First-principles data

ordered Pb2SnSe2.5Te0.5 [P3m1] was studied in DFT (r2SCAN), where its lattice parameter a equals 4.372 Å and its c equals 21.48 Å. Within MS-PBEl, a neutral La vacancy (next to 5 P and 1 Sb) in La5P4Sb [C2/m] (30-atom cell) is found to have an electronic density of states near the Fermi level (within about 0.4 eV) of 0.468 states/eV per atom. Within DFT-PBEsol, a neutral Pt-on-Ni antisite (site 4 of 8) in Ni12Pd2PtFe [Pmm2] (32-atom supercell) (remark: doubtful) is found to have a net magnetic moment of the simulation cell (spin only) of 23.1 μ_B. Ga5Ni2La [Immm] was studied in DFT-PBEsol, where its mean atomic volume equals 16.5 Å3/atom. Within DFT-PBEsol, a neutral Cu interstitial in MoLa3O6 [R-3] (40-atom supercell) (remark: not the ground state) is found to have a maximum site-projected spin moment of 1.548 μ_B. K2NiF4-type distrontium ruthenate was studied in DFT-PBEsol, where its electronic density of states near the Fermi level (within about 0.4 eV) equals 0.456 states/eV per atom. Al2MoNb3C2(11-20) surface [P3m1] (7.7 Å thick) was studied in hybrid DFT (HSE06), where its electronic density of states near the Fermi level (within about 0.2 eV) equals 0.317 states/eV per atom. Zn4BeS3Te2(11-20) surface [R3m] (5.9 Å thick) was studied in HSE12s, where its IP equals 6.02 eV. RhAg2Br6 [P-31m] was studied in MACE-MPA-0 (machine-learned potential) (remark: doubtful: it includes the strain energy of another functional's geometry), where its formation energy equals -0.51 eV/atom. TaCoAl2 [P4/mmm] was studied in DFT-PBEsol, where its bulk modulus equals 178 GPa. Within r²SCAN+D3(BJ)-ATM, a neutral Be-on-P antisite (site 2 of 4) in beryllium diphosphide [P21/c] (24-atom supercell) is found to have a net magnetic moment of the simulation cell (spin only) of 1 μ_B and a maximum site-projected spin moment of 0.177 μ_B. Within optB86b-vdW, a thin film exposing the (110) face of AlZnCuPd (thickness ~11 Å, Sn replacing the outermost Al atoms) is found to have an electronic density of states near the Fermi level (within about 0.2 eV) of 0.297 states/eV per atom. RhIrCs4Br10 [I4/mmm] was studied in DFT-PBEsol, where its electronic density of states near the Fermi level (within about 0.4 eV) equals 0.771 states/eV per atom, its spin polarisation of the electronic states near the Fermi level equals -20.06 % and its maximum site-projected spin moment equals 0.441 μ_B. CoLaC(010) surface [P21/c] (12.5 Å thick) was studied in HSE12s+SOC (remark: doubtful: it includes the strain energy of another functional's geometry), where its surface energy per unit area equals 1.14 J/m^2. Bi2GaZr3TaHf2 [Amm2] was studied in DFT-PBEsol, where its electronic density of states near the Fermi level (within about 0.4 eV) equals 0.623 states/eV per atom. Within DFT-PBEsol, Al3Co(100) surface [P42/mnm] (6.2 Å thick) is found to have a workfunction of 4.34 eV.